HSE run on Y3IrNi2Al3 (P31m, No. 157), neutral Al vacancy defect (Vac_{Al}), pure-element reservoirs, 27-atom supercell (remark: doubtful: it includes the strain energy of another functional's geometry) finished: defect formation energy = 2.1 eV
r2SCAN+SOC run on TaNb7N5 (Amm2, No. 38), neutral H interstitial (H_{i}), pure-element reservoirs, 26-atom supercell (remark: doubtful: it includes the strain energy of another functional's geometry) finished: defect formation energy = -0.2 eV
r2SCAN+D3(BJ) run on Sn2Ge3SiN8 (R3m), neutral Sn vacancy (6-fold site), 28-atom cell, from the pure elements finished: defect formation energy = 6.9 eV
r2SCAN+rVV10 run on ordered ZnS0.125Se0.875 (R3m, No. 160), neutral Zn vacancy defect (Vac_{Zn}) (site 6 of 8), pure-element reservoirs, 48-atom supercell (remark: doubtful: it includes the strain energy of another functional's geometry) finished: defect formation energy = 3.8 eV
PET-MAD-S 1.6 (machine-learned potential) run on PbSnSeTe (P2/m, No. 10), neutral Te antisite on the Sn site (Te_{Sn}), pure-element reservoirs, 32-atom supercell finished: defect formation energy = 1.4 eV
MS1 run on GaAl6P6As (R3m, No. 160), neutral F interstitial (F_{i}), pure-element reservoirs, 42-atom supercell (remark: doubtful: it includes the strain energy of another functional's geometry) finished: defect formation energy = -1.5 eV
r2SCAN+rVV10 run on Mn3Fe3Ge2 (P-6m2, No. 187), neutral Mn antisite on the Fe site (Mn_{Fe}), pure-element reservoirs, 24-atom supercell (remark: doubtful: it includes the strain energy of another functional's geometry) finished: defect formation energy = -0.2 eV
BLYP run on CaRuFeP2 (I-4m2, No. 119), neutral P vacancy defect (Vac_{P}), pure-element reservoirs, 25-atom supercell (remark: doubtful: it includes the strain energy of another functional's geometry) finished: defect formation energy = 3.0 eV
AM05 run on In4Ga2AlAs7 (R3m, No. 160), neutral In vacancy defect (Vac_{In}) (site 3 of 4), pure-element reservoirs, 56-atom supercell (remark: doubtful: it includes the strain energy of another functional's geometry) finished: defect formation energy = 2.7 eV
BEEF-vdW run on ordered YTe0.5Se0.5 (R3m, No. 160), neutral Te antisite on the Se site (Te_{Se}), pure-element reservoirs, 28-atom supercell (remark: doubtful: it includes the strain energy of another functional's geometry) finished: defect formation energy = 1.3 eV
HSE run on Mg6MnO8 (Fm-3m), neutral O vacancy (6-fold site), 30-atom cell, from the pure elements finished: defect formation energy = 7.0 eV
r²SCAN run on Co3NiCu4 (Amm2, No. 38), neutral Co vacancy defect (Vac_{Co}) (next to 4 Co, 6 Cu and 2 Ni), pure-element reservoirs, 32-atom supercell finished: defect formation energy = 1.2 eV
r²SCAN run on CrCu7 (Fm-3m, No. 225), neutral Cr antisite on the Cu site (Cr_{Cu}) (next to 12 Cu), Cu-rich limit, 32-atom supercell finished: defect formation energy = -0.1 eV
DFT-LDA run on Cd4SSe2Te (Amm2, No. 38), neutral Se vacancy defect (Vac_{Se}), pure-element reservoirs, 32-atom supercell (remark: doubtful: it includes the strain energy of another functional's geometry) finished: defect formation energy = 2.7 eV
GGA-PBEsol run on Hf3V8Mo (Cm, No. 8), neutral vanadium vacancy defect (Va_{V}) (site 2 of 4), pure-element reservoirs, 36-atom supercell (remark: doubtful: it relaxed to a cell whose proportions differ from the given one's by over 8%) finished: defect formation energy = 2.4 eV
GGA-PBEsol run on Y2Rh3PdIn2 (P3m1, No. 156), neutral In antisite on the Y site (In_{Y}) (next to 6 In, 3 Pd and 5 Rh), pure-element reservoirs, 32-atom supercell finished: defect formation energy = 1.4 eV
GGA-PBEsol run on Pd2AuSn4 (R-3m, No. 166), neutral Sn antisite on the Au site (Sn_{Au}), pure-element reservoirs, 28-atom supercell finished: defect formation energy = 0.5 eV
PET-MAD-S 1.6 (machine-learned potential) run on Au4Hf2ZrSn4 (I-42m, No. 121), neutral Zr antisite on the Sn site (Zr_{Sn}) (site 1 of 2), pure-element reservoirs, 33-atom supercell finished: defect formation energy = 1.9 eV
r²SCAN run on CaNbPd6 (P4/mmm), neutral Ca vacancy, 32-atom cell, from the pure elements (remark: doubtful) finished: defect formation energy = 3.6 eV
PET-OMat-S (machine-learned potential) run on In3GaAl4N8 (P3m1, No. 156), neutral Al vacancy defect (Vac_{Al}) (site 2 of 4), pure-element reservoirs, 48-atom supercell finished: defect formation energy = 8.1 eV
r²SCAN run on Mg2Sc6C (Fm-3m, No. 225), neutral N interstitial (N_{i}), pure-element reservoirs, 36-atom supercell finished: defect formation energy = -4.5 eV
r2SCAN+D3(BJ)-ATM run on Mg3Ga2GeO8 (Cm, No. 8), neutral Ga vacancy defect (Vac_{Ga}) (site 1 of 2), pure-element reservoirs, 28-atom supercell finished: defect formation energy = 9.3 eV
PET-OMAD-S (machine-learned potential) run on Ge7Si2C3 (Cm), neutral Si-on-Ge antisite (site 4 of 7), 36-atom cell, from the pure elements finished: defect formation energy = -0.6 eV
MS0 run on In5Bi2Te (Fmm2, No. 42), neutral Te vacancy defect (Vac_{Te}), pure-element reservoirs, 32-atom supercell (remark: doubtful: it includes the strain energy of another functional's geometry) finished: defect formation energy = 1.5 eV